{"formula": "bare Cu(111) as against amorphous Al2O3 with 7.2 × 10¹⁴ OH/cm²", "case": "initial uptake of tetraisopropoxohafnium with no inhibitor, precursor partial pressure 10 Pa", "xc": "transition-state theory on r2SCAN+rVV10 (no better than guessing on published processes)", "remark": "this method missed its lab check on sticking probabilities; first steps on ideal surfaces, not a film's selectivity; one patch of a glass that a learned potential made; the slab has a lower form; this approach missed its lab check on selectivity; uptake on Al2O3 may be too high; uptake on Cu(111) may be too high", "lg of the substrate-to-substrate uptake rate ratio, Cu(111) divided by Al2O3, T = 150 °C": 0.0, "lg of the substrate-to-substrate uptake rate ratio, Cu(111) divided by Al2O3, T = 250 °C": 0.0, "lg of the substrate-to-substrate uptake rate ratio, Cu(111) divided by Al2O3, T = 350 °C": -0.1}